First-principles data

an optimally tuned hybrid (PBE-based, with a spin-orbit correction) gives cubic Y2O3 [Ia-3] a calculated excess of the least direct gap over the band gap, by the optimally tuned hybrid of 0.02 eV. an optimally tuned hybrid (PBE-based, with a spin-orbit correction) gives GeRuSe [Pmn21] a calculated excess of the least direct gap over the band gap, by the optimally tuned hybrid of 0.23 eV. an optimally tuned hybrid (PBE-based, with a spin-orbit correction) gives bixbyite In2O3 [Ia-3] a calculated excess of the least direct gap over the band gap, by the optimally tuned hybrid of 0.00 eV. an optimally tuned hybrid (PBE-based, with a spin-orbit correction) gives LaTeCl [P4/nmm] a calculated excess of the least direct gap over the band gap, by the optimally tuned hybrid of 0.00 eV. an optimally tuned hybrid (PBE-based, with a spin-orbit correction) predicts that V2Mo2O11 [P1] has a calculated excess of the least direct gap over the band gap, by the optimally tuned hybrid of 0.37 eV. an optimally tuned hybrid (PBE-based, with a spin-orbit correction) gives MgGaSiN3 [Cc] a calculated excess of the least direct gap over the band gap, by the optimally tuned hybrid of 0.15 eV. an optimally tuned hybrid (PBE-based, with a spin-orbit correction) gives HgCdBr4 [R-3m] a calculated excess of the least direct gap over the band gap, by the optimally tuned hybrid of 0.00 eV. an optimally tuned hybrid (PBE-based, with a spin-orbit correction) gives vysotskite (PdS) [P4_2/m] a calculated excess of the least direct gap over the band gap, by the optimally tuned hybrid of 0.13 eV.